When the neutral Vac$_{\mathrm{Ta}}$ defect (site 1 of 2) in ordered Ta$_{0.75}$Nb$_{0.25}$Co$_{3}$ (space group P-6m2) (calculated in a cell of 48 atoms) is calculated with DFT-PBEsol, the density of electronic states g(E) within roughly 0.4 eV on either side of the Fermi level is 1.245 states/eV per atom, the spin polarization near E$_{F}$ is -6.47 %, the M$_{tot}$ per cell is 7.683 μ_B and the maximum local spin moment is 0.925 μ_B.
We ran r²SCAN+D3(BJ) on Sb substituting for S (site 2 of 4) in TaNbW2S8 (space group P-6m2) (1 in 24) and found that its density of electronic states g(E) within roughly 0.4 eV on either side of the Fermi level is 0.493 states/eV per atom.
We ran N12 on the Sn$_{\mathrm{Al}}$ defect in Au$_{8}$Ag$_{3}$Al$_{2}$ intermetallic (space group Cmmm) (1 of 4 replaced) and found that its density of electronic states g(E) within roughly 0.4 eV on either side of the Fermi level is 0.321 states/eV per atom.
When PdTl$_{6}$ intermetallic (space group P4/mmm) is calculated with DFT (LDA), the density of electronic states g(E) within roughly 0.4 eV on either side of the Fermi level is 0.481 states/eV per atom.
We ran HSE12 on the neutral Pt$_{\mathrm{i}}$ defect in YPtAu$_{2}$ intermetallic (space group I-4m2) (calculated in a cell of 36 atoms) and found that its density of electronic states g(E) within roughly 0.4 eV on either side of the Fermi level is 0.254 states/eV per atom.
When Zr$_{8}$C$_{3}$N$_{2}$ (space group C2/m) is calculated with DFT-PBEsol, the density of electronic states g(E) within roughly 0.4 eV on either side of the Fermi level is 0.402 states/eV per atom, the Hill-averaged shear modulus G$_{H}$ is 101.0 GPa, the Hill-averaged Young's modulus is 251.6 GPa, the polycrystalline Poisson's ratio ν (Hill average) is 0.246, the polycrystalline longitudinal elastic wave velocity v$_{l}$ is 6.713 km/s and the aggregate shear-wave velocity V$_{S}$ is 3.895 km/s.
We ran DFT-HSE06 on the tin selenide Sn$_{5}$Se$_{7}$ (space group C2/m) (remark: doubtful) and found that its density of electronic states g(E) within roughly 0.4 eV on either side of the Fermi level is 0.155 states/eV per atom.
When the Al$_{\mathrm{Mn}}$ defect in cesium manganese arsenide CsMnAs (space group P4/nmm) (1 of 8 replaced) is calculated with DFT-r2SCAN (remark: doubtful: the cell's symmetry or starting geometry may have kept it from a lower structure), the density of electronic states g(E) within roughly 0.4 eV on either side of the Fermi level is 0.203 states/eV per atom, the spin polarization near E$_{F}$ is -0.46 % and the M$_{tot}$ per cell is 3.937 μ_B.
When Ta$_{7}$Mo intermetallic (space group Cmmm) is calculated with DFT-HSE06, the density of electronic states g(E) within roughly 0.4 eV on either side of the Fermi level is 0.985 states/eV per atom.
We ran HSEsol on the titanium tin oxide Ti$_{6}$Sn$_{2}$O (space group P-3m1) and found that its density of electronic states g(E) within roughly 0.4 eV on either side of the Fermi level is 0.609 states/eV per atom.
When the K$_{\mathrm{Ba}}$ defect in barium calcium copper oxide BaCaCuO$_{3}$ (space group P-1) (1 of 6 replaced) is calculated with DFT-HSE06, the density of electronic states g(E) within roughly 0.4 eV on either side of the Fermi level is 0.080 states/eV per atom.
We ran DFT-HSE06 on the Pd$_{\mathrm{Cu}}$ defect in Ca$_{4}$Cu intermetallic (space group Pm-3m) (1 of 8 replaced) and found that its density of electronic states g(E) within roughly 0.4 eV on either side of the Fermi level is 0.747 states/eV per atom.